Calculated properties

| Compound | Case | Functional | Remark | Result |
|---|---|---|---|---|
| free-standing (101) slab of tetragonal (P42/nmc) ZrO₂ with 6 cation layers | bare slab, Al-doped in the central layers, 2 Zr replaced and 1 O removed per 45 Å² cell, indexed to a 3.6 × 3.6 × 5.2 Å cell | r2SCAN+rVV10 | not checked against measurements; the doped film is only metastable | average effective coordination number of Al 4.0; average length of the bonds formed by aluminum 1.800 Å; mean Bader charge qB of aluminum 2.49 e; minimum distance between aluminum atoms 5.45 Å; nearest oxygen vacancy–aluminum distance 2.69 Å; mean Δ(bond vector) far from dopants 0.15 Å |
| free-standing (1̄11) slab of monoclinic (P21/c) HfO₂ with 6 cation layers | bare, doped with 1 Al for Hf and 1 interstitial H per 44 Å² cell, dopants in the middle layers | r2SCAN+rVV10 | not checked against measurements | average effective coordination number of Al 5.5; average length of the bonds formed by aluminum 1.938 Å; mean Bader charge qB of aluminum 2.52 e; shortest aluminum–hydrogen distance 2.22 Å; mean Δ(bond vector) far from dopants 0.03 Å |